First-principles data

- rhombohedral BaTiO3, fluorine on the oxygen site (F(O)): DD-RSH-CAM distance from the F atom to its nearest neighbour, Ti (charge +1) 2.18 Å, displacement of the F atom from the lattice site (charge +1) 0.05 Å, distance from the F atom to its nearest neighbour, Ti (charge 0) 2.12 Å, displacement of the F atom from the lattice site (charge 0) 0.01 Å